Simulation summary

Compound	Case	Method	Average Cr–O bond distance for coordinated carboxy groups [Å]	Mean Cr–O(H2O) bond length [Å]	Number of hydrogen bonds donated to outer-sphere water molecules	no. of H-bonds accepted from outer H₂O
[Cr(C2H3O2)(H2O)5]²⁺(aq)	octahedral, quartet, ligand bound by 1 carboxyl O; ligand, in any protonation state: acetate	B3LYP-D4/C-PCM with 12 explicit outer waters	1.981	1.998	9	2